Task: estimate the ωB97M(2)//PBE0-D3(BJ) result for the gas-phase reaction B(NEt2)3 → BH(NEt2)2 + EtN=CHMe (remark: not checked against measurements).
Answer: Δ‡H at 298 K (one step) 282.9 kJ mol⁻¹

Task: estimate the PBE0-D3(BJ) result for the gas-phase reaction VO(OiPr)3 + NH3 → VO(NH2)(OiPr)2 + iPrOH (remark: not checked against measurements; the barrier from the reactants' complex may be much higher).
Answer: one-step barrier height in enthalpy at 298 K with respect to the free reactants 75.1 kJ mol⁻¹ and ΔS^‡ of the elementary step at 298 K and 1 bar, vs. separated reactants -144 J/(mol K)

Q: What does ωB97M-V//PBE0-D3(BJ) give for the gas-phase reaction Rh(hfac)3 + H2 → RhH(hfac)2 + Hhfac (hfac: hexafluoroacetylacetonato) (remark: not checked against measurements; oxidative addition wasn't searched)?
A: The one-step barrier height in enthalpy at 298 K with respect to the free reactants is 149.4 kJ mol⁻¹, the one-step Gibbs free energy barrier at 298 K and 1 bar relative to the separated reactants is 175 kJ mol⁻¹, the one-step Gibbs free energy barrier at 500 K and 1 bar relative to the separated reactants is 194 kJ mol⁻¹ and the one-step Gibbs free energy barrier at 700 K and 1 bar relative to the separated reactants is 213 kJ mol⁻¹.

Q: What does PBE0-D3(BJ) give for the gas-phase reaction AlH2(NEt2) → AlH3 + EtN=CHMe (remark: not checked against measurements; the saddle lies below the separated products)?
A: The Δ‡H at 298 K (one step) is 129.1 kJ mol⁻¹ and the ΔS‡ (298 K, 1 bar), one step is -4 J/(mol K).

Q: What does PBE0-D3(BJ)//ωB97X-D3(BJ) give for the gas-phase insertion WH2Cp2 + SiCl2 → WH(SiHCl2)Cp2 (remark: the same calculation in ωB97M-V missed its lab check on activation energies)?
A: The ΔH‡(298 K) relative to separated reactants on the singlet surface is 11.0 kJ mol⁻¹.

Task: estimate the CCSD(T)//PBE0-D3(BJ) result for the gas-phase reaction BMe2(NHEt) → BMe2(NH2) + C2H4 (remark: not checked against measurements).
Answer: Δ‡H at 298 K (one step) 355.6 kJ mol⁻¹

Q: What does PBE0-D3(BJ) give for the gas-phase reaction Mo(NEt2)5 → MoH(NEt2)4 + EtN=CHMe (remark: not checked against measurements)?
A: The Δ‡H at 298 K (one step) is 168.2 kJ mol⁻¹ and the ΔS‡ (298 K, 1 bar), one step is 6 J/(mol K).

Task: estimate the PBE0-D3(BJ) result for the gas-phase reaction SiH2(NHtBu)2 + HF → SiHF(NHtBu)2 + H2 (remark: not checked against measurements; the barrier from the reactants' complex may be much higher).
Answer: one-step barrier height in enthalpy at 298 K with respect to the free reactants 98.4 kJ mol⁻¹ and ΔS^‡ of the elementary step at 298 K and 1 bar, vs. separated reactants -147 J/(mol K)

Task: estimate the ωB97M-V//ωB97X-D3(BJ) result for the gas-phase formation of Co(SiH3)(CO)3 and SiH3CH2CHCH2 from Co(CH2CHCH2)(CO)3 and Si2H6 by silylation (remark: not checked against measurements; part of the path wasn't followed, so the barrier may be higher).
Answer: ΔH‡(298 K) relative to separated reactants on the singlet surface 76.1 kJ mol⁻¹

Task: estimate the ωB97M-V//PBE0-D3(BJ) result for the gas-phase reaction Sb(NEtMe)3 → SbH(NEtMe)2 + MeN=CHMe (remark: not checked against measurements).
Answer: Δ‡H at 298 K (one step) 245.1 kJ mol⁻¹, Gibbs free energy of activation at 298 K and 1 bar (one step) 246 kJ mol⁻¹, Gibbs free energy of activation at 500 K and 1 bar (one step) 246 kJ mol⁻¹ and Gibbs free energy of activation at 700 K and 1 bar (one step) 245 kJ mol⁻¹

Task: estimate the rev-vdW-DF2//PBE0-D3(BJ) result for the gas-phase reaction BH2OCH(CH2N(CH3)2)(CH3) → CH3N(CH3)CH2CHCH2 + BH2OH (remark: the same calculation in ωB97M-V missed its lab check on main-group barriers).
Answer: one-step enthalpy of activation, 298 K 231.4 kJ mol⁻¹

Q: What does ωB97M-V//PBE0-D3(BJ) give for the gas-phase reaction ZnF2 + H2S → ZnF(SH) + HF (remark: not checked against measurements; the reactants first form a complex; the barrier from the reactants' complex may be much higher)?
A: The one-step barrier height in enthalpy at 298 K with respect to the free reactants is -11.6 kJ mol⁻¹, the one-step Gibbs free energy barrier at 298 K and 1 bar relative to the separated reactants is 25 kJ mol⁻¹, the one-step Gibbs free energy barrier at 500 K and 1 bar relative to the separated reactants is 51 kJ mol⁻¹ and the one-step Gibbs free energy barrier at 700 K and 1 bar relative to the separated reactants is 76 kJ mol⁻¹.

Q: What does CCSD(T)//PBE0-D3(BJ) give for the gas-phase reaction WCl5 + H2O → WCl4(OH) + HCl (remark: not checked against measurements; spin-orbit coupling is treated only roughly; the barrier from the reactants' complex may be much higher)?
A: The one-step barrier height in enthalpy at 298 K with respect to the free reactants is 11.9 kJ mol⁻¹.

Q: What does ωB97M-V//ωB97X-D3(BJ) give for the gas-phase reaction RuO4 + SiF(OH)(OSiH3)2 → RuO3(OSiF(OSiH3)2)(OH) (second reactant: a molecular model of a silanol beside a fluoride; surface modeled: silica) (remark: not checked against measurements)?
A: The ΔH‡(298 K) relative to separated reactants on the singlet surface is 116.0 kJ mol⁻¹.

Task: estimate the ωB97M(2)//PBE0-D3(BJ) result for the gas-phase reaction Al(CH3CH(CH2)CH3)2I → Al(CH3CH(CH2)CH3)(CH3)I + CH3CHCH2 (remark: the same calculation in ωB97M-V missed its lab check on main-group barriers).
Answer: one-step enthalpy of activation, 298 K 154.0 kJ mol⁻¹

Task: estimate the CCSD(T)//PBE0-D3(BJ) result for the gas-phase reaction TeH(iPr) → Te + C3H8 (remark: not checked against measurements; the products need a change of spin).
Answer: Δ‡H at 298 K (one step) 155.5 kJ mol⁻¹

Task: estimate the ωB97M-V//PBE0-D3(BJ) result for the gas-phase reaction Ga(acac)3 + HF → GaF(acac)2 + Hacac (acac: acetylacetonato) (remark: not checked against measurements; the barrier from the reactants' complex may be much higher).
Answer: one-step barrier height in enthalpy at 298 K with respect to the free reactants 58.3 kJ mol⁻¹, one-step Gibbs free energy barrier at 298 K and 1 bar relative to the separated reactants 100 kJ mol⁻¹, one-step Gibbs free energy barrier at 500 K and 1 bar relative to the separated reactants 130 kJ mol⁻¹ and one-step Gibbs free energy barrier at 700 K and 1 bar relative to the separated reactants 160 kJ mol⁻¹

Task: estimate the ωB97M-V//ωB97X-D3(BJ) result for the gas-phase reaction MoO2Br2 + HOSiH2OSiH2OH → MoO(OSiH2OSiH2OH)(OH)Br2 (path: proton relay through the neighboring OH; second reactant: a molecular model of a pair of neighbouring silanols; surface modeled: silica) (remark: not checked against measurements; the direct proton transfer may be lower).
Answer: ΔH‡(298 K) relative to separated reactants on the singlet surface 39.6 kJ mol⁻¹

Task: estimate the PBE0-D3(BJ)//ωB97X-D3(BJ) result for the gas-phase abstraction ScCl3 + CH3 → ScCl2 + CH3Cl (remark: the same calculation in ωB97M-V missed its lab check on activation energies; the saddle lies below the separated products).
Answer: enthalpy of activation at 298 K (doublet pathway, from separated reactants) 74.0 kJ mol⁻¹

Q: What does ωB97M(2)//PBE0-D3(BJ) give for the gas-phase reaction BCl2(OEt) → BCl2(OH) + C2H4 (remark: not checked against measurements)?
A: The Δ‡H at 298 K (one step) is 253.0 kJ mol⁻¹.

Task: estimate the r²SCAN-D4//PBE0-D3(BJ) result for the gas-phase reaction AsH2(iBu) → AsH + isobutane (remark: not checked against measurements; the products need a change of spin).
Answer: Δ‡H at 298 K (one step) 194.4 kJ mol⁻¹

Task: estimate the optB88-vdW//PBE0-D3(BJ) result for the gas-phase reaction Al(CH3CH(CH2)CH3)2(hfac) → Al(CH3CH(CH2)CH3)(hfac)(CH3) + CH3CHCH2 (hfac: hexafluoroacetylacetonate) (remark: the same calculation in ωB97M-V missed its lab check on main-group barriers).
Answer: one-step enthalpy of activation, 298 K 199.7 kJ mol⁻¹

Task: estimate the r²SCAN-D4//PBE0-D3(BJ) result for the gas-phase reaction WO2HI → WO2 + HI (remark: not checked against measurements; the saddle lies below the separated products).
Answer: Δ‡H at 298 K (one step) 318.5 kJ mol⁻¹

Q: What does PW6B95-D3(BJ)//ωB97X-D3(BJ) give for the gas-phase reaction Ru(C2H5)Cp(CO)2 + cyclo[NHSiH2NHSiH2] → Ru(NHSiH2NHSiH2CH2CH3)Cp(CO)2 (second reactant: a molecular model of a silazane ring of two Si; surface modeled: silicon nitride) (remark: not checked against measurements; a structure keeps a stray imaginary mode)?
A: The ΔH‡(298 K) relative to separated reactants on the singlet surface is 199.7 kJ mol⁻¹.